Calculated properties

[r²SCAN+rVV10] tetragonal (P42/nmc) Hf0.5Zr0.5O2 with In on 3.12% of the cation sites and Ta on 3.12% of the cation sites, stress-free, one quasi-random Hf15Zr15InTaO64 cell (remark: this method missed its lab check): energy relative to the polar Pca21 phase = 53.9 meV per formula unit
[r²SCAN+rVV10] In,Ta:Hf0.5Zr0.5O2, orthorhombic Pbcn, 12.5% In + 12.5% Ta on cation sites, fully relaxed, single Hf12Zr12In4Ta4O64 SQS (remark: not checked against measurements): energy relative to the polar Pca21 phase = 39.4 meV per formula unit
[HSE06 on r²SCAN+rVV10 geometries] Ce-doped antipolar orthorhombic Pbca HfO2 with 9.38% of the cation sites occupied by Ce, fully relaxed, single Hf29Ce3O64 SQS (remark: not checked against measurements): energy relative to the polar Pca21 phase = -7.2 meV per formula unit
[r²SCAN] antipolar orthorhombic (Pbca) ZrO2 with La on 6.25% of the cation sites and compensating vacancies on 1.56% of the O sites, with the dopants filling adjacent cation planes in turn, normal to the polar phase's c axis, no applied stress or strain, modeled with a Zr30La2O63 cell (remark: not checked against measurements): energy relative to the polar Pca21 phase = -8.1 meV per formula unit
[PBEsol] Ge-substituted Hf0.5Zr0.5O2 in the antipolar orthorhombic Pbca structure (6.25% of cation sites) with uncompensated vacancies on 3.12% of the O sublattice, fully relaxed, single Hf15Zr15Ge2O62 SQS (remark: not checked against measurements): energy relative to the polar Pca21 phase = -5.2 meV per formula unit
[r²SCAN] HfO2 (Pbcn, SG 60) with yttrium at 6.25% of cation sites, charge neutrality being kept by oxygen vacancies at 1.56% of oxygen sites, fully relaxed, single Hf30Y2O63 SQS (remark: not checked against measurements): energy relative to the polar Pca21 phase = 48.6 meV per formula unit
[r²SCAN+rVV10] Si:HfO2, tetragonal P42/nmc, 3.12% cation-site substitution with 3.12% O-site vacancies that are not charge-compensated, fully relaxed, single Hf31SiO62 SQS (remark: this method missed its lab check): energy relative to the polar Pca21 phase = 35.0 meV per formula unit
[LDA] Mo-doped m-HfO2 (space group P21/c), 6.25% Mo and 3.12% charge-compensating vacancies on the cation sites, fully relaxed, single Hf29Mo2O64 SQS (remark: not checked against measurements): energy relative to the polar Pca21 phase = -51.8 meV per formula unit
[HSE06 on r²SCAN+rVV10 geometries] monoclinic (P21/c) ZrO2 with Sc on 3.12% of cation sites and F on 1.56% of anion sites, fully relaxed, single Zr31ScO63F SQS (remark: not checked against measurements): energy relative to the polar Pca21 phase = -61.9 meV per formula unit
[r²SCAN] monoclinic (P21/c) ZrO2 with Y on 6.25% of the cation sites, Sc on 6.25% of the cation sites and compensating vacancies on 3.12% of the O sites, stress-free, one quasi-random Zr28Y2Sc2O62 cell (remark: not checked against measurements; a more distorted form of the stress-free polar phase is lower): energy relative to the polar Pca21 phase = -41.3 meV per formula unit
[r²SCAN] monoclinic (P21/c) HfO2 with La on 12.5% of cation sites and F on 6.25% of anion sites, fully relaxed, single Hf28La4O60F4 SQS (remark: not checked against measurements): energy relative to the polar Pca21 phase = -35.3 meV per formula unit
[PBEsol] oxygen-deficient antipolar Pbca ZrO2 with cation fractions of 6.25% Al and 6.25% Ga compensated by vacancies at 3.12% of the oxygen positions, fully relaxed, single Zr28Al2Ga2O62 SQS (remark: not checked against measurements; the polar phase is strongly distorted): energy relative to the polar Pca21 phase = 23.9 meV per formula unit
[PBEsol] Dy-substituted m-phase Hf0.5Zr0.5O2 (P21/c) with a Dy cation fraction of 12.5% and a compensating O-vacancy fraction of 3.12%, fully relaxed, single Hf14Zr14Dy4O62 SQS (remark: not checked against measurements): energy relative to the polar Pca21 phase = -28.2 meV per formula unit
[PBEsol] t-phase ZrO2 (P42/nmc) with 9.38% Mg (cation-site basis) and 4.69% compensating O vacancies (O-site basis), fully relaxed, single Zr29Mg3O61 SQS (remark: the same calculation in r2SCAN+rVV10 missed its lab check; a more distorted form of the stress-free polar phase is lower): energy relative to the polar Pca21 phase = -41.0 meV per formula unit
[HSE06 on r²SCAN+rVV10 geometries] Lu-substituted m-phase HfO2 (P21/c) with a Lu cation fraction of 12.5% and a compensating O-vacancy fraction of 3.12%, fully relaxed, single Hf28Lu4O62 SQS (remark: not checked against measurements): energy relative to the polar Pca21 phase = -51.9 meV per formula unit
[PBEsol] V-doped m-Hf0.5Zr0.5O2 (space group P21/c), 12.5% V and 3.12% charge-compensating vacancies on the cation sites, fully relaxed, single Zr14Hf13V4O64 SQS (remark: not checked against measurements): energy relative to the polar Pca21 phase = -65.2 meV per formula unit